First-principles data

Task: estimate the DFT (LDA) result for a neutral ruthenium vacancy in Y2Ru3Cu in No. 166 (24-atom supercell).
Answer: density of states within about 0.4 eV of the Fermi energy 0.918 states/eV per atom

Task: estimate the v2-sregTM result for a (110) film of Hf2NbGa (about 7 Å thick).
Answer: density of states within about 0.2 eV of the Fermi energy 1.054 states/eV per atom

Q: What does SOGGA give for the Sr2ZnPAs (100) surface in No. 11 (film thickness 14.1 Å) (remark: doubtful: it includes the strain energy of another functional's geometry)?
A: The surface energy γ is 0.43 J/m^2.

Task: estimate the DFT-HSE06 result for TiZn in No. 123.
Answer: calculated E_g 0.00 eV